Ta<sub>2</sub>S<sub>5</sub> (space group #11) by r2SCAN+rVV10 => volume 19 Å3/atom
CrMoO4 (space group I41md) by r2SCAN+U => volume 11 Å3/atom